First-principles data

1. YInTeSe (R3m), temperature: 300, bands: hse06, carriers: electrons, doping: 19: strained cells' stresses (r²SCAN+rVV10) longitudinal elastic constant cl (input to AMSET) 66 GPa
2. stannite Cu₂ZnGeS₄: strained cells' stresses (r²SCAN) longitudinal elastic constant cl (input to AMSET) 133 GPa
3. marcasite-type RuTe₂, temperature: 600, bands: hse06, carriers: electrons, doping: 19: strained cells' stresses (r²SCAN) longitudinal elastic constant cl (input to AMSET) 216 GPa
4. InGaAl2Sb4 (I-4), temperature: 900, bands: hse06, carriers: electrons, doping: 19: strained cells' stresses (r²SCAN+rVV10) longitudinal elastic constant cl (input to AMSET) 94 GPa
5. Ag2ZnGeTe4 (I-4), temperature: 300, bands: hse06, carriers: electrons, doping: 19: strained cells' stresses (r²SCAN) longitudinal elastic constant cl (input to AMSET) 68 GPa
6. Ag2InGaTe3Se (P1), temperature: 900, bands: hse06, carriers: holes, doping: 19: strained cells' stresses (r²SCAN) longitudinal elastic constant cl (input to AMSET) 67 GPa
7. Cu3HgZn2GaSiTe8 (P2): strained cells' stresses (r²SCAN) longitudinal elastic constant cl (input to AMSET) 85 GPa
8. cesium potassium antimonide (Cs₂KSb) (P6₃/mmc), temperature: 600, bands: hse06, carriers: holes, doping: 19: strained cells' stresses (r²SCAN+rVV10) longitudinal elastic constant cl (input to AMSET) 21 GPa
9. mercury tungsten molybdenum selenide (Hg₃W₄Mo₂Se₁₂) (C2/m), temperature: 600, bands: hse06, carriers: electrons, doping: 19: strained cells' stresses (r²SCAN+rVV10) longitudinal elastic constant cl (input to AMSET) 80 GPa
10. GeSiSe₃ (C2/m): strained cells' stresses (r²SCAN+rVV10) longitudinal elastic constant cl (input to AMSET) 47 GPa
11. strontium platinum arsenide (Sr₂PtAs₂) (Cmc2₁), temperature: 600, bands: hse06, carriers: holes, doping: 19: strained cells' stresses (r²SCAN+rVV10) longitudinal elastic constant cl (input to AMSET) 102 GPa
12. chalcopyrite ZnGeN₂, temperature: 300, bands: hse06, carriers: holes, doping: 19: strained cells' stresses (r²SCAN) longitudinal elastic constant cl (input to AMSET) 325 GPa
13. ordered Hg₀.₅Zn₀.₅As₂ (P4₁), temperature: 600, bands: hse06, carriers: electrons, doping: 19: strained cells' stresses (r²SCAN+rVV10) longitudinal elastic constant cl (input to AMSET) 96 GPa
14. magnesium cadmium zinc antimonide (MgCd₂ZnSb₄) (P2₁), temperature: 600, bands: hse06, carriers: electrons, doping: 19: strained cells' stresses (r²SCAN) longitudinal elastic constant cl (input to AMSET) 77 GPa
15. Bi4Te5S (R-3m), temperature: 300, bands: hse06, carriers: electrons, doping: 19: strained cells' stresses (r²SCAN+rVV10) longitudinal elastic constant cl (input to AMSET) 55 GPa
16. potassium tin antimonide (KSnSb) (P6₃mc), temperature: 600, carriers: electrons, doping: 19: r2SCAN meta-GGA longitudinal elastic constant cl (input to AMSET) 44 GPa
17. magnesium niobium oxide (MgNb₄O₁₀) (P1): strained cells' stresses (r²SCAN) longitudinal elastic constant cl (input to AMSET) 269 GPa
18. calcium lead selenide (CaPb₄Se₅) (I4/m), temperature: 600, bands: hse06, carriers: electrons, doping: 19: strained cells' stresses (r²SCAN+rVV10) longitudinal elastic constant cl (input to AMSET) 94 GPa
19. Cu₃WSbTe₃ (R3m), temperature: 900, bands: hse06, carriers: electrons, doping: 19: strained cells' stresses (r²SCAN) longitudinal elastic constant cl (input to AMSET) 68 GPa
20. α-GeTe, temperature: 300, bands: hse06, carriers: holes, doping: 19: strained cells' stresses (r²SCAN+rVV10) longitudinal elastic constant cl (input to AMSET) 75 GPa
21. Sb₂TeSe₂ (P-3m1), temperature: 600, bands: hse06, carriers: holes, doping: 19: strained cells' stresses (r²SCAN+rVV10) longitudinal elastic constant cl (input to AMSET) 56 GPa
22. Au₃Ge₂Si₃P₆ (I-43m), temperature: 900, bands: hse06, carriers: holes, doping: 19: strained cells' stresses (r²SCAN) longitudinal elastic constant cl (input to AMSET) 156 GPa
23. In₄Te₂S (Pnnm), temperature: 600, bands: hse06, carriers: holes, doping: 19: strained cells' stresses (r²SCAN+rVV10) longitudinal elastic constant cl (input to AMSET) 48 GPa
24. Cu₃Hg₂Ga₃Ge₄Te₁₆ (P-4): strained cells' stresses (r²SCAN) longitudinal elastic constant cl (input to AMSET) 56 GPa